First-principles data

With r2SCAN + transition-state theory with r2SCAN vibrations, we obtain for MoSi2 (space group I4/mmm) (0.2 at.% excess Mo) (remark: this method missed its lab check on diffusion in compounds; a lower path may exist; uses lower magnetic states in which it wasn't relaxed; may not be converged with the cell's size) an Ea(Mo, ∥ c, 300 °C) for net transport, non-tracer of 3.23 eV, a log10 of the mass-transport (non-tracer) diffusion coefficient of Mo along the c axis in cm²/s at 100 °C of -47.4, a log10 of the mass-transport (non-tracer) diffusion coefficient of Mo along the c axis in cm²/s at 300 °C of -32.1, a log10 of the mass-transport (non-tracer) diffusion coefficient of Mo along the c axis in cm²/s at 400 °C of -27.9, a D0 of Mo for net transport (not tracer), ∥ c of 0.0002 cm²/s and a Va of D_Mo parallel to the c-axis (net-transport diffusivity, not tracer) of 0.28 atomic volumes.